Calculated properties

rev-vdW-DF2 gives AlH2(Me-amd) adsorbed on Al/Cu-terminated η2-CuAl(001) (axes b < c < a) (Me-amd: N,N'-dimethylacetamidinate) a shortest bond from adsorbate Al to surface Cu of 2.72 Å, a shortest bond from adsorbate Al to surface Al of 3.12 Å, a shortest bond from adsorbate N to surface Al of 2.01 Å, a shortest bond from adsorbate C to surface Al of 2.07 Å, a shortest bond from adsorbate H to surface Cu of 1.66 Å and a Al-N bond length within the adsorbate of 1.93 Å.